[MACE-MPA-0 (machine-learned potential)] Ge1 Si1 Ti1 [F222]: ΔH_f = -0.46 eV per atom